DFT results

ordered Sn0.125Si0.875 (P-4m2, tetragonal), -1% equibiaxial strain in (001); PBEsol on HSE06 bands+SOC (remark: doubtful); 300 K electron mobility averaged over x, y and z 655.8 cm²/(V s); electron mobility μ_n (avg. in strained plane, T = 300 K) 472.0 cm²/(V s); μ_n (300 K, normal to strain plane) 1023 cm²/(V s); μ_p at room temperature (isotropic average) 2890 cm²/(V s); average hole drift mobility in the plane of strain at room temperature 3011 cm²/(V s); component of the hole mobility tensor normal to the strained plane at room temperature 2648 cm²/(V s)